Computed values

formula & space group & case & method & result \\
\hline
D019 WIr$_3$ & - & Lu$_{W}$, site fraction 1/6 & r2SCAN & density of states within about 0.4 eV of the Fermi level 0.448 states/eV per atom \\
SrLaVO$_4$ & Cmcm & - & r2SCAN & density of states within about 0.4 eV of the Fermi level 0.237 states/eV per atom; spin polarisation near the Fermi level 98.51 %; largest spin moment on one atom 1.530 μB \\
HfPt2S2Se4 & P3m1 & Cl substituting for S (next to 3 Hf), 1 in 8 & rVV10 & density of states within about 0.4 eV of the Fermi level 0.268 states/eV per atom \\
D022 NbPd$_3$ & - & Ge$_{Nb}$, site fraction 1/9 & PBEsol & density of states within about 0.4 eV of the Fermi level 0.495 states/eV per atom \\
Mg4AuCu & I422 & Mn substituting for Cu, 1 in 4 & r2SCAN & density of states within about 0.4 eV of the Fermi level 0.375 states/eV per atom; spin polarisation near the Fermi level -8.42 %; largest spin moment on one atom 4.023 μB \\
Zr3AlS & Cmcm & - & PBEsol & density of states within about 0.4 eV of the Fermi level 0.696 states/eV per atom \\
Zr$_3$NbC$_2$N$_2$ & R$\bar{3}$m & Ta$_{Nb}$, site fraction 1/4 & HISS & density of states within about 0.4 eV of the Fermi level 0.252 states/eV per atom \\
Ba$_2$Mg$_3$Al & R$\bar{3}$m & - & HSE03 & density of states within about 0.4 eV of the Fermi level 0.710 states/eV per atom \\
TaSn$_2$SSe$_5$ & Cm & - & r²SCAN+rVV10 & density of states within about 0.4 eV of the Fermi level 0.214 states/eV per atom \\
ZrNb$_5$Mo$_{10}$ & Imma & pair in the middle configuration & HSE06 & density of states within about 0.4 eV of the Fermi level 0.532 states/eV per atom \\
Ba$_2$LaCo$_2$TaO$_8$ & P4/mmm & La$_{Ba}$ (q = 0), 28 atoms/cell & PBEsol & density of states within about 0.4 eV of the Fermi level 0.408 states/eV per atom; spin polarisation near the Fermi level -68.99 %; net spin moment of the cell 7.957 μB; largest spin moment on one atom 1.823 μB \\
Sc4RuCu2Zn & R-3m & neutral Cu-on-Ru antisite, 32-atom cell & PBEsol & density of states within about 0.4 eV of the Fermi level 0.722 states/eV per atom \\